Crystal  Symmetry  Theory  Remark  Formation energy [eV/atom]
GaZn₃Pd₃Ba₃Si₂  Cm, No. 8  MACE-MPA-0 (machine-learned potential)  -  -0.5
Sr2IrNi2  Immm  LAK  doubtful: it includes the strain energy of another functional's geometry  -0.1
Ru2PtCuAl2  C2  HSE06  -  -0.5
CaSr₃S₄  Cmmm, No. 65  MS0  -  -2.4
InPd₆Sb  P6̄m2, No. 187  r2SCAN  -  -0.4
Mg2ScWO6  C2/m  r2SCAN+D3(BJ)-ATM  -  -2.8
In₄Ag₂Ni  R3̄m, No. 166  r2SCAN  -  0.0
In2Al2PBi3  P3m1  PBEsol  -  0.0
Sb4GaP4As  Imm2  PBEsol  -  0.2
Ga₂In₃PAs₄  Imm2, No. 44  PBEsol  -  -0.2
CuAuRb₂Te₂  C2/m, No. 12  HSE06  -  -0.8
Rb2NbCl3F  Immm  SCAN+rVV10  doubtful: it includes the strain energy of another functional's geometry  -1.9
AlInHf₄  P6̄m2, No. 187  PET-OMat-S (machine-learned potential)  -  -0.2
AlNbSc₂C  P4/mmm, No. 123  PBEsol  -  -0.5
HfTa2C3  P-3m1  r2SCAN  -  -0.7
In₃PAs₂  P3m1, No. 156  r2SCAN  -  -0.4